Computed values

PdGa2I8 in C2/m
functional: r2SCAN+rVV10
n(Pd 4d) per atom summed over filled states: 9.1
occupied Pd 4d band center relative to the valence band maximum: -2.04 eV
n(Ga 4s) per atom summed over filled states: 1.1
occupied Ga 4s band center relative to the valence band maximum: -7.03 eV
n(Ga 4p) per atom summed over filled states: 1.8
n(I 5p) per atom summed over filled states: 5.1

CoGeF6 in R-3, #148
functional: r2SCAN+U
electron DOS mass mde: 33 mₑ
Nc at 300 K: 4.7e+21 cm^-3
splitting between the lowest CB and the next like-spin CB: 0.28 eV
effective mass of holes: 42 mₑ
hole density-of-states effective mass: 32 mₑ
valence band effective density of states Nv at 300 K: 4.5e+21 cm^-3

CaPb2SnS4 in P2/m, #10
functional: r2SCAN+rVV10
me* along b: 0.098 mₑ
effective mass of electrons in the [101] direction: 0.14 mₑ
effective mass of electrons in the [10−1] direction: 0.64 mₑ

Nb4V2C3S3 in C2/c, #15
functional: DFT (r2SCAN)
largest sphere-integrated spin magnetic moment: 1.05 μB
energy by which the best altermagnetic configuration is favored over the best non-altermagnetic one: -48 meV per magnetic atom

C12H13CdCl2N5 in P-1, #2
functional: r2SCAN+rVV10
n(Cd 4d) per atom summed over filled states: 10
occupied Cd 4d band center relative to the valence band maximum: -6.72 eV
n(C 2p) per atom summed over filled states: 2.8
occupied C 2p band center relative to the valence band maximum: -4.86 eV
n(N 2p) per atom summed over filled states: 3.2
occupied N 2p band center relative to the valence band maximum: -4.89 eV

BaPaZnP3 in P21/m, #11
functional: hybrid DFT (HSE06)
calculated band gap Eg: 1.30 eV

K3Tb3PaS8 in R-3m, #166
functional: r2SCAN+rVV10
nearest-neighbour Pa–S distance: 2.74 Å
nearest-neighbour Tb–S distance: 2.76 Å
nearest-neighbour K–S distance: 3.19 Å

InCrUO6 in P-31c, #163
functional: r2SCAN+U
on-site magnetic moment m_Cr: 2.41 μB
on-site magnetic moment m_U: 0.11 μB

FeIr2 in P-3m1, #164
functional: DFT (r2SCAN)
Vzz at the Fe nucleus: -3.82 ×10²¹ V/m²
asymmetry parameter of the electric field gradient at Fe: 0.00

MnNbO4 in Pm, #6
functional: r2SCAN+U shifted to the HSE06 gap
direct absorption edge (α = 1 μm⁻¹): 3.57 eV
calculated blueshift of the absorption onset from the bandgap: 0.31 eV
direct absorption edge (α = 10 μm⁻¹): 4.50 eV
direct-transition absorption coefficient α(589 nm): 0.00 per μm
theoretical maximum power conversion efficiency of a 0.5 μm thick solar cell from direct absorption: 0.9 %

BaCd2Sb2 in P-3m1, #164
functional: r2SCAN + SOC
spin splitting ΔEVB: 0.00 meV
linear-in-k valence-band spin-splitting parameter: 0.00 eV Å
energy separation of the spin-split conduction bands: 0.00 meV
spin-splitting parameter α of the conduction band: 0.00 eV Å

ScPSe2S2 in P-1, #2
functional: r2SCAN+rVV10
occupied S 3p band center relative to the valence band maximum: -2.69 eV

C12H30N2O7 in R3
functional: r2SCAN+rVV10
hole effective mass along c: 4.7 mₑ

Ba2OSe in Cmc21, #36
functional: r2SCAN+rVV10
effective electron mass in the a direction: 0.39 mₑ
me* along b: 0.50 mₑ
electron mass parallel to the c-axis: 0.61 mₑ

DyPd2Sn in Fm-3m
functional: DFT (r2SCAN)
mean atoms-in-molecules (AIM) charge on Dy: 1.62 e
mean atoms-in-molecules (AIM) charge on Pd: -0.83 e
mean atoms-in-molecules (AIM) charge on Sn: 0.04 e

HgCdSe2 in R3m, #160
functional: r2SCAN+rVV10
absorptance averaged over the solar spectrum in the opaque limit: 74 %
fraction of daylight transmitted by a 10-nm-thick film: 62 %
width of the hyperbolic frequency range: 0.00 eV
avg. Im ε_inter for λ from 800 to 2500 nm: 2.8

Zr3Pt2CuAl3 in P-62m, #189
functional: DFT (r2SCAN)
nearest-neighbour Cu–Al distance: 2.52 Å
nearest-neighbour Pt–Al distance: 2.68 Å
nearest-neighbour Zr–Pt distance: 2.82 Å

Sr3YS4 in Cmmm
functional: r2SCAN+rVV10
real part of the dielectric constant at a wavelength of 633 nm: 1.8
dielectric loss factor ε″ at 633 nm wavelength: 0.58

BaMg2Ag3 in Cmcm, #63
functional: DFT (r2SCAN)
real part of the dielectric constant at a wavelength of 633 nm: -12
dielectric loss factor ε″ at 633 nm wavelength: 10

BaMg5Ga3 in Cmcm, #63
functional: DFT (r2SCAN)
Ba 5d projected DOS at the Fermi level (states/eV per Ba atom): 0.46
Ga 4s projected DOS at the Fermi level (states/eV per Ga atom): 0.036
Ga 4p projected DOS at the Fermi level (states/eV per Ga atom): 0.80

LaPtGa6 in P4/mmm
functional: DFT (r2SCAN)
imaginary part of the dielectric constant due to interband transitions at 0.5 eV: 67
imaginary part of the dielectric constant due to interband transitions at 0.75 eV: 44
imaginary part of the dielectric constant due to interband transitions at 1 eV: 35
imaginary part of the dielectric constant due to interband transitions at 1.25 eV: 31
imaginary part of the dielectric constant due to interband transitions at 1.5 eV: 24
imaginary part of the dielectric constant due to interband transitions at 2 eV: 24

RbDy2Ag3Te5 in Cmcm, #63
functional: r2SCAN+rVV10
nearest-neighbour Ag–Te distance: 2.75 Å
nearest-neighbour Dy–Te distance: 3.07 Å
nearest-neighbour Rb–Te distance: 3.66 Å

ZrCuGaGe in P4/nmm, #129
functional: DFT (r2SCAN)
real part of the dielectric constant at a wavelength of 633 nm: 0.22
dielectric loss factor ε″ at 633 nm wavelength: 13

SrMgRh in P4/nmm, #129
functional: DFT (r2SCAN)
density of states at the Fermi level: 0.60 per eV per atom